With HSE06 (partly with r2SCAN force constants) + T-matrix and Boltzmann transport, we obtain for a Mg interstitial defect in wurtzite gallium nitride in #186 (charge state +2, free-carrier scattering neglected, directionally averaged) (remark: the same calculation in r2SCAN missed its lab check on dopants that give free carriers; the defect's scattering is probably a little low) a concentration of defects at which the phonon thermal conductivity at 300 K falls by 10% of 6e+18 per cm³ and a concentration of defects at which the phonon thermal conductivity at 300 K falls by 50% of 1.2e+20 per cm³. Calculations on C on As's site in cubic BAs in F-43m (charge -1, no free-carrier scattering) with r2SCAN + T-matrix and Boltzmann transport (remark: this method missed its lab check on dopants that give free carriers) yield a concentration of defects at which the phonon thermal conductivity at 300 K falls by 10% of 7.9e+17 per cm³ and a concentration of defects at which the phonon thermal conductivity at 300 K falls by 50% of 8.8e+18 per cm³. Calculations on F on C's site in 4H-SiC in P63mc (4H polytype, hexagonal (h) C site, charge +3, no free-carrier scattering, averaged over directions) with r2SCAN + T-matrix and Boltzmann transport (remark: this method missed its lab check on dopants that give free carriers; the defect's scattering is probably a little low; rough, as a distortion around the defect is nearly unstable) yield a concentration of defects at which the phonon thermal conductivity at 300 K falls by 10% of 2.3e+18 per cm³ and a concentration of defects at which the phonon thermal conductivity at 300 K falls by 50% of 6.1e+19 per cm³. Calculations on a P interstitial defect in B1 magnesium oxide (q = +3, no scattering by free electrons or holes) with r2SCAN + T-matrix and Boltzmann transport (remark: this method missed its lab check on dopants that give free carriers; the defect's scattering is probably a little low) yield a concentration of defects at which the phonon thermal conductivity at 300 K falls by 10% of 1.1e+19 per cm³ and a concentration of defects at which the phonon thermal conductivity at 300 K falls by 50% of 1.4e+20 per cm³. Calculations on an As interstitial defect in β-silicon nitride (q = +2, S = 1/2, no electron-phonon scattering, orientational average) with r2SCAN + T-matrix and Boltzmann transport (remark: this method missed its lab check on dopants that give free carriers; the defect's scattering is probably a little low; leaves out scattering by the defect's spin or reorientation; this method makes the pure crystal's conductivity far too high; a defect's relative effect may be much too large; rough, as an atom is too loosely held to be harmonic) yield a concentration of defects at which the phonon thermal conductivity at 300 K falls by 10% of 1.3e+19 per cm³ and a concentration of defects at which the phonon thermal conductivity at 300 K falls by 50% of 1.6e+20 per cm³. With HSE06 (partly with r2SCAN force constants) + T-matrix and Boltzmann transport, we obtain for Y on C's site in C in Fd-3m (neutral, 1 unpaired electron) (remark: the same calculation in r2SCAN missed its lab check; leaves out scattering by the defect's spin or reorientation; from a small supercell, whose images affect the defect strongly; rough, as an atom is too loosely held to be harmonic) a concentration of defects at which the phonon thermal conductivity at 300 K falls by 10% of 1e+18 per cm³ and a concentration of defects at which the phonon thermal conductivity at 300 K falls by 50% of 1.3e+19 per cm³. Calculations on Ge on a lattice site in diamond cubic silicon in #227 (uncharged) with PBEsol (partly with r2SCAN force constants) + T-matrix and Boltzmann transport (remark: the same calculation in r2SCAN missed its lab check) yield a concentration of defects at which the phonon thermal conductivity at 300 K falls by 10% of 1.1e+19 per cm³ and a concentration of defects at which the phonon thermal conductivity at 300 K falls by 50% of 2.6e+20 per cm³. Calculations on a H interstitial defect in zincblende gallium phosphide (q = -1, no scattering by free electrons or holes) with HSE06 (partly with r2SCAN force constants) + T-matrix and Boltzmann transport (remark: the same calculation in r2SCAN missed its lab check on dopants that give free carriers; the defect's scattering is probably a little low; may not be converged in the phonon mesh) yield a concentration of defects at which the phonon thermal conductivity at 300 K falls by 10% of 1.1e+18 per cm³ and a concentration of defects at which the phonon thermal conductivity at 300 K falls by 50% of 3.6e+19 per cm³.